transition-state theory on optB88-vdW//r2SCAN+rVV10 (no better than guessing on published processes) predicts that the initial uptake of HfCl4 after the inhibitor trimethoxy(propyl)silane (100 Pa; a full layer wherever it stays) on natively oxidized Cu (modeled by Cu$_2$O(100), 5.6 μ-OH/nm²) vs amorphous SiO$_2$ (4.1 OH/nm²) (precursor supplied at 10 Pa) (remark: r2SCAN+rVV10 missed its lab check on sticking probabilities; first steps on ideal surfaces, not a film's selectivity; one patch of a glass that a learned potential made; the slab has a lower form; this approach missed its lab check on selectivity) has a log10 of the uptake rate on oxidised Cu over that on SiO$_2$ at 150 °C of 0.0, a log10 of the uptake rate on oxidised Cu over that on SiO$_2$ at 250 °C of 7.7 and a log10 of the uptake rate on oxidised Cu over that on SiO$_2$ at 350 °C of 7.3.